First-principles data

Q: What does LDA give for a free-standing 2D crystal of Cr2SbBr2I (space group Pmm2) (thickness 1 layer) (remark: doubtful)?
A: The cleavage energy is 0.22 J/m².

Q: What does vdW-DF-cx give for a sheet of α-SnO (space group P4/nmm) (1 layer)?
A: The cleavage energy is 0.56 J/m².

Q: What does PBE+D3(BJ) give for a free-standing 2D crystal of TiSSe (space group P3m1) (2 layers thick)?
A: The cleavage energy is 0.56 J/m².

Q: What does PBE+D3(BJ) give for a sheet of In2Al2Se3Te3 (space group Pm) (2 layers)?
A: The cleavage energy is 0.33 J/m².

Task: estimate the r2SCAN+D3(BJ) result for a free-standing 2D crystal of Sb3GaSe4Te2 (space group Cm) (thickness 1 layer).
Answer: cleavage energy 0.32 J/m²

Q: What does rev-vdW-DF2 give for a free-standing 2D crystal of PbSnO2 (space group P4/nmm) (2 layers thick)?
A: The cleavage energy is 0.40 J/m².

Q: What does PET-OMat-S+D3(BJ) (machine-learned potential) give for a sheet of Hf3Zr2S9Se (space group Cm) (1 layer)?
A: The cleavage energy is 0.40 J/m².

Q: What does rVV10 give for a free-standing 2D crystal of BP (space group P6_3/mmc) (4 layers thick)?
A: The cleavage energy is 0.39 J/m².